- bare C54-TiSi2(001), surface Si atom (bonded to 2 Si and 4 Ti, and to C of the adsorbate; 0.1 Å above the adsorbate-free surface's top heavy atom) beside intact adsorbed CF3, coverage 0.64 per nm²: PBEsol ΔSCF on r²SCAN+rVV10 geometries (remark: its lab check passed, but had no case like this; the thin slab distorts; the surface is metastable, as it has a lower form) core-level Si 2p3/2 binding energy (from the Fermi level, calibrated to one measured line) 99.62 eV, core-level Si 2p3/2 binding-energy shift (relative to the substrate's own line) 0.47 eV
- α-cristobalite SiO2(101) with 4.9 single silanols per nm², Si atom (in H2IO3Si; bonded to H, O and I, and to O of the surface) of the adsorbed product of the step O-SiH2I* + O3 → O-SiHI(OOOH)* (earlier: SiH2I2 binds at O-H and loses I as HI), coverage 0.61 per nm²: PBEsol ΔSCF on r²SCAN+rVV10 geometries (remark: its lab check passed, but had no case like this; the product may have lower forms) core-level Si 2p3/2 binding energy (from the vacuum level of the adsorbate-free surface, calibrated to one measured line) 108.23 eV, core-level Si 2p3/2 binding-energy shift (relative to the substrate's own line) -0.17 eV
- chlorinated alpha-Al2O3 (0001) with 5.1 terminal Cl per nm² plus 5.1 bridging OH per nm², Si atom (in SiH3; bonded to 3 H, and to 3 O of the surface) of the adsorbed product of the step O-H* + SiH3(NiPr2) → O-SiH3* + HNiPr2, coverage 0.73 × 10¹⁴ cm⁻²: r²SCAN ΔSCF on r²SCAN+rVV10 geometries (remark: its lab check passed, but had no case like this; the product may have lower forms) core-level Si 2p3/2 binding energy (from the vacuum level of the adsorbate-free surface, calibrated to one measured line) 108.40 eV
- clean (10-10) surface of β-Si3N4, surface Si atom (bonded to 3 N, and to N of the adsorbate; 0.2 Å above the adsorbate-free surface's top heavy atom) beside intact adsorbed aniline, coverage 0.76 × 10¹⁴ cm⁻²: r²SCAN ΔSCF on r²SCAN+rVV10 geometries (remark: its lab check passed, but had no case like this; at best metastable, as a reacted form is lower; a bond of the surface opens) core-level Si 2p3/2 binding energy (from the vacuum level of the adsorbate-free surface, calibrated to one measured line) 108.30 eV, core-level Si 2p3/2 binding-energy shift (relative to the substrate's own line) 0.91 eV, initial-state part of the Si 2p3/2 shift (relative to the substrate's own line) 0.82 eV, final-state (screening) part of the Si 2p3/2 shift (relative to the substrate's own line) 0.09 eV
- hydroxylated anatase TiO2(001), with 4.7 terminal OH per nm², Si atom (bonded to N and 3 C) of intact adsorbed trimethyl(pyrrolidino)silane, coverage 0.78 per nm²: PBEsol ΔSCF on r²SCAN+rVV10 geometries (remark: its lab check passed, but had no case like this; the real surface's full reconstruction is left out; at best metastable, as a reacted form is lower) core-level Si 2p3/2 binding energy (from the vacuum level of the adsorbate-free surface, calibrated to one measured line) 105.83 eV
- clean NiSi(010) surface (indexed in Pnma with b as the shortest axis), surface Si atom (bonded to 6 Ni and Si, and to Ti of the adsorbate; 1.4 Å below the adsorbate-free surface's top heavy atom) beside reacted TiI4 (split into I2Ti (on Ni and Si), I (on Si) and I (on Ni)), coverage 0.89 × 10¹⁴ cm⁻²: PBEsol ΔSCF on r²SCAN+rVV10 geometries (remark: its lab check passed, but had no case like this; the thin slab distorts; the surface is metastable, as it has a lower form; other products may be lower) core-level Si 2p3/2 binding energy (from the Fermi level, calibrated to one measured line) 99.68 eV, core-level Si 2p3/2 binding-energy shift (relative to the substrate's own line) -0.09 eV
- Si(100)-(2×1), with one OH and one H on each dimer, and every OH on the same side of the row, surface Si atom (bonded to H and 2 Si, and to O of the adsorbate; 1.4 Å below the adsorbate-free surface's top heavy atom) beside reacted SOCl2 (split into Cl2S (with no bond to the surface) and O (on Si)), coverage 0.85 per nm²: PBEsol ΔSCF on r²SCAN+rVV10 geometries (remark: its lab check passed, but had no case like this; the surface is metastable, as it has a lower form; other products may be lower) core-level Si 2p3/2 binding energy (from the vacuum level of the adsorbate-free surface, calibrated to one measured line) 104.73 eV, core-level Si 2p3/2 binding-energy shift (relative to the substrate's own line) 1.02 eV
- clean Cu(111), Si atom (in SiH; bonded to H, and to 4 Cu of the surface) of the adsorbed product of the step SiH2* → SiH* + H* (earlier: SiH4 dissociates at its bond to H, then the fragment gives H to the face), coverage 1.14 × 10¹⁴ cm⁻²: RPBE ΔSCF on r²SCAN+rVV10 geometries (remark: its lab check passed, but had no case like this; the product may have lower forms) core-level Si 2p3/2 binding energy (from the Fermi level, calibrated to one measured line) 98.97 eV
- clean, distorted cubic TaN(100) surface, Si atom (bonded to O and 3 C) of intact adsorbed SiMe3(OMe), coverage 0.65 × 10¹⁴ cm⁻²: RPBE ΔSCF on r²SCAN+rVV10 geometries (remark: its lab check passed, but had no case like this; the thin slab distorts; the surface is metastable, as it has a lower form; the slab is probably too thin, so it may be 0.4 eV off; at best metastable, as a reacted form is lower; the hole is probably overscreened in this small cell) core-level Si 2p3/2 binding energy (from the Fermi level, calibrated to one measured line) 102.69 eV
- OH-terminated m-HfO2(-111) (terminal OH: 2.3 nm⁻², bridging OH: 2.3 nm⁻²), Si atom (in H3OSi; bonded to 2 H and O, and to 2 O of the surface) of the adsorbed product of the step O-SiH2(NHtBu)* + H2O → O-SiH2(OH)* + tBuNH2 (earlier: SiH2(NHtBu)2 binds at O-H and loses NHtBu as tBuNH2), coverage 0.76 × 10¹⁴ cm⁻²: r²SCAN ΔSCF on r²SCAN+rVV10 geometries (remark: its lab check passed, but had no case like this; the product may have lower forms) core-level Si 2p3/2 binding energy (from the vacuum level of the adsorbate-free surface, calibrated to one measured line) 106.72 eV
- clean Pt(111), Si atom (bonded to N and 3 C) of intact adsorbed SiMe3(NMe2), coverage 0.94 × 10¹⁴ cm⁻²: PBEsol ΔSCF on r²SCAN+rVV10 geometries (remark: its lab check passed, but had no case like this) core-level Si 2p3/2 binding energy (from the Fermi level, calibrated to one measured line) 100.51 eV
- (0001) face of wurtzite-structure ZnO after hydroxylation, carrying 5.6 OH bridges per nm², Si atom (in SiH2; bonded to 2 H, and to 2 O of the surface) of reacted SiH2I2 (split into SiH2 (on O) and 2 × I (on Zn)), coverage 0.92 × 10¹⁴ cm⁻²: PBEsol ΔSCF on r²SCAN+rVV10 geometries (remark: its lab check passed, but had no case like this; the slab has an unscreened polarization field; the slab's own field lowers the top's lines by roughly 0.2 eV against the substrate's; other products may be lower) core-level Si 2p3/2 binding energy (from the vacuum level of the adsorbate-free surface, calibrated to one measured line) 104.60 eV
- (2×1)-reconstructed Si0.5Ge0.5(100) with each dimer atom capped by a single Cl, surface Si atom (bonded to Si and 2 Ge, and to O of the adsorbate; 2.7 Å below the adsorbate-free surface's top heavy atom) beside intact adsorbed O2, coverage 0.82 × 10¹⁴ cm⁻²: PBEsol ΔSCF on r²SCAN+rVV10 geometries (remark: one random arrangement of the alloy; at best metastable, as a reacted form is lower; a bond of the surface opens) core-level Si 2p3/2 binding energy (from the vacuum level of the adsorbate-free surface, calibrated to one measured line) 105.84 eV, core-level Si 2p3/2 binding-energy shift (relative to the substrate's own line) 0.47 eV
- (0001) face of ruthenium with 25% of its hcp hollows filled by oxygen in a 2×2 superstructure, Si atom (bonded to H and 2 N, and to O and Ru of the surface) of intact adsorbed SiH2(NMe2)2, coverage 0.99 × 10¹⁴ cm⁻²: RPBE ΔSCF on r²SCAN+rVV10 geometries (remark: its lab check passed, but had no case like this; at best metastable, as a reacted form is lower; a bond of the surface opens) core-level Si 2p3/2 binding energy (from the Fermi level, calibrated to one measured line) 100.44 eV